DFT results

Crystal; Symmetry; Case; Theory; Result
C1 Ga2 La2 Ru2; -; (100) slab, slab thickness of about 13 Å, surface indexed in the ordered cell; WC; density of states within about 0.2 eV of the Fermi level 0.637 states/eV per atom
Rh3 Ti1; -; (111) slab, approximately 13 Å thick, with Ir on the outermost Rh sites; rVV10; density of states within about 0.2 eV of the Fermi level 1.022 states/eV per atom
Ti3In; -; (001) film, about 10 Å thick ({10-10} on the underlying hexagonal axes); DFT (r2SCAN); density of states within about 0.2 eV of the Fermi level 0.989 states/eV per atom
HfIrCuAl; F-43m; (110) surface, 4.4 Å film; hybrid DFT (HSE06); density of states within about 0.2 eV of the Fermi level 0.778 states/eV per atom
Ni1 Rh4; I4/m, #87; -; hybrid DFT (HSE06); density of states within about 0.2 eV of the Fermi level 1.040 states/eV per atom
Al4 Mg1 Pd5 (110); P4/mmm, #123; slab thickness = 6.4 Å; hybrid DFT (HSE06); density of states within about 0.2 eV of the Fermi level 0.307 states/eV per atom
Hf4InC2As; P-6m2; -; DFT (LDA); density of states within about 0.2 eV of the Fermi level 0.404 states/eV per atom
BaIr4In6; I-42m; (001) surface, 9.9 Å film; r²SCAN+SOC; density of states within about 0.2 eV of the Fermi level 0.688 states/eV per atom
B2 DyCd (110); -; slab thickness = 5.3 Å; PBEsol+SOC; "density of states within about 0.2 eV of the Fermi level 4.417 states/eV per atom; largest spin moment on one atom 4.383 μB; largest orbital moment on one atom, in size 2.939 μB"
Br6 Ir1 K2; C2/m, #12; -; PBEsol+SOC; "density of states within about 0.2 eV of the Fermi level 0.523 states/eV per atom; largest spin moment on one atom 0.024 μB"
Pd1 Rh1 Sc2 (110); P4/mmm, #123; slab thickness = 9.0 Å; r²SCAN+SOC; density of states within about 0.2 eV of the Fermi level 0.659 states/eV per atom
Au2 Cs1 K2; Cmc21, #36; -; DFT-PBEsol; "density of states within about 0.2 eV of the Fermi level 0.483 states/eV per atom; shear modulus (Hill average) 4.64 GPa; Young's modulus (Hill average) 12.36 GPa; Poisson's ratio (Hill average) 0.331; longitudinal speed of sound in a polycrystal 1.879 km/s; transverse speed of sound in a polycrystal 0.944 km/s"